First-principles data

At the HSE06 level, NaCrTiS4 in Cm (remark: without LO-TO splitting) shows a highest zone-center phonon frequency of 401 cm-1.